| compound | system | method | remark | result |
|---|---|---|---|---|
| α-cristobalite SiO$_{2}$(101) surface with 4.9 single silanol groups/nm² | reaction O-Ga(NMe2)2* + NH3 → O-Ga(NH2)(NMe2)* + HNMe2 (co-reactant's ligand exchange; following O-H* + Ga(NMe2)3 → O-Ga(NMe2)2* + HNMe2; the grafted Ga is bonded to one O and one OH of the surface), 1.63 nm² cell | RPBE//r²SCAN+rVV10 | r2SCAN+rVV10 missed its lab check on barriers; a barrierless path may exist; a higher saddle may lie on the way; the saddle covers only a later part of the step | ΔE‡ relative to the adsorbed reactants 0.14 eV; transition-state energy relative to the separated reactants -0.40 eV |
| bare Ge(100)-p(2×2), buckled-dimer reconstruction | reaction ZrCp(NMe2)3 → Zr(C5H5)(NMe2)2* + NMe2* (dissociative adsorption), 1.28 nm² cell | RPBE//r²SCAN+rVV10 | r2SCAN+rVV10 missed its lab check on barriers; a higher saddle may lie on the way; the saddle covers only a later part of the step | energy barrier measured from the start of the path -0.05 eV; transition-state energy relative to the separated reactants 0.40 eV; overall activation energy, largest rise from any state to a later one 0.45 eV |